{"formula": "gas-phase insertion MoH2Cp2 + SiH2 → MoH(SiH3)Cp2", "xc": "PBE0-D3(BJ)//ωB97X-D3(BJ)", "remark": "the same calculation in ωB97M-V missed its lab check on activation energies", "Δ‡H at 298 K (singlet PES, referenced to separated reactants) [kJ mol⁻¹]": -100.8}
{"formula": "gas-phase reaction SiH3(NHiPr) → SiH2 + iPrNH2", "xc": "r2SCAN-D4//PBE0-D3(BJ)", "remark": "not checked against measurements; the saddle lies below the separated products", "ΔH^‡(298 K), single step [kJ mol⁻¹]": 266.0}
{"formula": "gas-phase reaction Ir(MeCp)(chd) → IrH(chd) + cyclo[C(CH2)CHCHCHCH]", "case": "chd: 1,3-cyclohexadiene", "xc": "optB88-vdW//PBE0-D3(BJ)", "remark": "the same calculation in ωB97M-V missed its lab check on main-group barriers; the saddle lies below the separated products; a bond opens before this saddle, over an unknown barrier", "ΔH‡_298 (single step) [kJ mol⁻¹]": 163.4}
{"formula": "gas-phase reaction SiH3I → SiH2 + HI", "xc": "RPBE//PBE0-D3(BJ)", "remark": "the same calculation in ωB97M-V missed its lab check on main-group barriers; the saddle lies below the separated products", "ΔH‡_298 (single step) [kJ mol⁻¹]": 261.9}
{"formula": "gas-phase reaction Si(CH3)3(OCH3) + SiH(NH2)3 → SiH(CH3)3 + Si(NH2)3(OCH3)", "case": "second reactant: a molecular model of a hydride on nitride; surface modeled: silicon nitride", "xc": "r2SCAN-D4//ωB97X-D3(BJ)", "remark": "not checked against measurements", "Δ‡H at 298 K (singlet PES, referenced to separated reactants) [kJ mol⁻¹]": 100.1}
{"formula": "homogeneous gas-phase silylation step WCl5 + SiH2Cl2 → W(SiHCl2)Cl4 + HCl", "xc": "r2SCAN-D4//ωB97X-D3(BJ)", "remark": "not checked against measurements; strong spin-orbit coupling is left out", "doublet TS enthalpy relative to isolated reactants (T = 298 K) [kJ mol⁻¹]": 108.8}
{"formula": "gas-phase reaction Si(OEt)4 → Si(OH)(OEt)3 + C2H4", "xc": "CCSD(T)//PBE0-D3(BJ)", "remark": "not checked against measurements", "ΔH^‡(298 K), single step [kJ mol⁻¹]": 265.6}
{"formula": "gas-phase reaction Ge(OEt)2 → Ge(OH)(OEt) + C2H4", "xc": "PBE0-D3(BJ)", "remark": "not checked against measurements", "ΔH^‡(298 K), single step [kJ mol⁻¹]": 259.2, "entropy change from reactants to transition state at 298 K and 1 bar, one step [J/(mol K)]": 2}
{"formula": "gas-phase oxidative addition MoCp2 + CH3OH → MoH(CH3O)Cp2", "xc": "r2SCAN-D4//ωB97X-D3(BJ)", "remark": "the same calculation in ωB97M-V missed its lab check on activation energies", "ΔH‡(298 K) relative to separated reactants on the triplet surface [kJ mol⁻¹]": 95.5}
{"formula": "gas-phase protolysis Ru(EtCp)(dmpd) + CH3OH → Ru(CH3O)(dmpd) + EtCpH", "case": "EtCpH: 1-ethylcyclopentadiene, dmpd: 2,4-dimethylpentadienyl", "xc": "r2SCAN-D4//ωB97X-D3(BJ)", "remark": "the same calculation in ωB97M-V missed its lab check on activation energies; the saddle lies below the separated products", "Δ‡H at 298 K (singlet PES, referenced to separated reactants) [kJ mol⁻¹]": 122.4}
{"formula": "gas-phase reaction Ta(OEt)5 → Ta(OH)(OEt)4 + C2H4", "xc": "r2SCAN-D4//PBE0-D3(BJ)", "remark": "not checked against measurements", "ΔH^‡(298 K), single step [kJ mol⁻¹]": 240.2}
{"formula": "gas-phase reaction WCl5 + Si(OOH)(OSiH3)3 → W(OOSi(OSiH3)3)Cl4 + HCl", "case": "second reactant: a molecular model of a hydroperoxide; surface modeled: silica", "xc": "r2SCAN-D4//ωB97X-D3(BJ)", "remark": "not checked against measurements; strong spin-orbit coupling is left out", "doublet TS enthalpy relative to isolated reactants (T = 298 K) [kJ mol⁻¹]": -12.5}
{"formula": "SiH2Cl2 oxidative addition at the iridium center of Ir(acac)(CO)2 yielding IrH(SiHCl2)(acac)(CO)2 in the gas phase", "case": "acac: acetylacetonate", "xc": "PW6B95-D3(BJ)//ωB97X-D3(BJ)", "remark": "the same calculation in ωB97M-V missed its lab check on activation energies", "Δ‡H at 298 K (singlet PES, referenced to separated reactants) [kJ mol⁻¹]": 50.3}
{"formula": "gas-phase reaction Sc(nPr)3 → ScH(nPr)2 + propene", "xc": "CCSD(T)//PBE0-D3(BJ)", "remark": "not checked against measurements; the saddle lies below the separated products", "ΔH^‡(298 K), single step [kJ mol⁻¹]": 76.6}
{"formula": "gas-phase reaction GeMe4 + H2O → GeMe3(OH) + CH4", "xc": "r2SCAN-D4//PBE0-D3(BJ)", "remark": "not checked against measurements; the barrier from the reactants' complex may be much higher", "one-step enthalpic barrier at 298 K, measured from the isolated reactants [kJ mol⁻¹]": 185.7}
{"formula": "gas-phase reaction HMe-amd → CH3NC(CH3)NCH2 + H2", "case": "HMe-amd: N,N'-dimethylacetamidine", "xc": "r2SCAN+rVV10//PBE0-D3(BJ)", "remark": "the same calculation in ωB97M-V missed its lab check on main-group barriers", "ΔH‡_298 (single step) [kJ mol⁻¹]": 289.9}